Simulation summary

Task: estimate the r²SCAN result for BaTeS2 in P-421m (remark: doubtful: the cell and its end members may not have kept one structure).
Answer: mixing energy relative to BaTe3 and BaS3 in the P-421m structure -49.66 meV/atom

Task: estimate the r²SCAN result for BaTe2S in P-421m (remark: doubtful: the cell and its end members may not have kept one structure).
Answer: mixing energy relative to BaTe3 and BaS3 in the P-421m structure 127.6 meV/atom